Computed values

1. ferroelectric LiNbO3 (R3c), interstitial Al, with the pure elements as reservoirs: r²SCAN with HSE06 band edges (remark: a lower state may be missing; the guest may have taken a host atom's site; not checked against measurements) defect formation energy at mid-gap -5.74 eV, most stable charge state with the Fermi level at midgap 3 e
2. wurtzite AlN (P63mc), Ga on Al's site next to O on N's site, in its lowest form at each charge: DD-r²SCAN (remark: not checked against measurements) relaxation volume ΔV_rel of the +1 charge state, Fermi energy at the valence band edge 1.1 Å^3, V_rel (q = +1, EF = CBM) 8.1 Å^3, formation energy shift per percent of tensile biaxial (001) strain, q = +1, at EF = EV 85 meV/%, dE_f/dε for uniaxial stress ∥ [100] (ε > 0 in tension, q = +1, EF = E_VBM, min. over orientations) 29 meV/%, maximum strain derivative of the defect formation energy over orientations, uniaxial tension along [100], charge state +1, Fermi level at the VBM 33 meV/%
3. interstitial O in a stack of amorphous Al2O3 between Mo(110) electrodes, 3.3 Å inside the electrode from interface 1, 8.9×10¹³ per cm²: DFT (r2SCAN) (remark: one site in one model) O–Mo bond length, the shortest bond of the O atom 1.97 Å, Q_Bader(O) -1.29 e
4. amorphous mixed oxide of indium, gallium and zinc in the atomic proportions 5:1:6, Zn atom (neighbours O at 1.97, 1.98 and 2.00 Å; H at 1.66 Å; nearest metal Zn at 2.99 Å; 1.66 Å from the defect) at interstitial H (charge -1; as H on metal; nearest metals Zn at 1.7 Å, Zn at 1.7 Å, Ga at 2.8 Å, Zn at 3.0 Å and In at 3.1 Å): r²SCAN ΔSCF (remark: not checked against measurements; a learned potential made the glass; usually not the lowest form at this charge; without the cell's charged background, about 0.2 eV higher per unit of positive charge) Zn 2p core-level shift (CLS) from the mean Zn binding energy in the pristine film 0.11 eV
5. Ta2Si (I4/mcm), antisite disorder, long-range order parameter 0.74, where 1 is ordered and 0 random, atoms at rest, averaged over directions: r²SCAN + Kubo-Greenwood on PBEsol geometries (remark: not checked against measurements; spin-orbit coupling, which is left out, would probably raise it) ρ_res 158 μΩ·cm
6. non-crystalline InGaZnO4 formed by cooling at 270 kelvin per picosecond, Zn atom (neighbours O at 1.89, 2.01, 2.01 and 2.14 Å; nearest metal Zn at 2.72 Å; 2.88 Å from the defect) at interstitial H (charge +1; as a hydroxyl; nearest metals In at 2.6 Å, In at 2.7 Å, In at 2.8 Å, Ga at 2.8 Å and Zn at 2.9 Å): DFT (r2SCAN) (remark: not checked against measurements; a learned potential made the glass; includes a lasting rearrangement of the glass; without the cell's charged background, about 0.2 eV higher per unit of positive charge; with the core hole its sign may differ) ΔEB(Zn 1s, initial state) with respect to the pristine-film Zn average 0.40 eV, Zn 1s BE shift (initial state only, same atom, defective minus pristine) 0.50 eV
7. gas-phase dissociative electron attachment e⁻ + SiH2F(NsBu2) → SiHF(NsBu2) + H⁻: B2GP-PLYP-D3(BJ)//ωB97X-D3(BJ) (remark: not checked against measurements) reaction threshold energy from thermochemistry at 0 K 3.44 eV
8. TiN(111), with a full layer of O in the places of the next N, and H on one O in three, reaction O-H* + MoOF4 → O-MoOF3* + HF, 0.93 nm² cell: RPBE//r²SCAN+rVV10 (remark: r2SCAN+rVV10 missed its lab check on barriers) transition-state energy referenced to the reactants at infinite separation 0.13 eV